formula  space group  theory  ab-plane hole mass [mₑ]  m*_h,∥c [mₑ]
trigonal mercury titanium vanadium iodide HgTiVI6  P312  r²SCAN+U+rVV10  0.48  0.33